Simulation summary

| crystal | symmetry | method | result |
|---|---|---|---|
| cobalt tin sulfide (Co4SnS8) | #216 | HSE06 | optical dielectric constant 9.71; optical index n 3.12; n_max − n_min 0.000; reflectivity below the band gap 0.264; electronic polarizability 41.0 Å³ per formula unit |
| platinum titanium oxide (PtTiO4) | #109 | r²SCAN | highest LO frequency of the IR-active modes 779 cm-1 |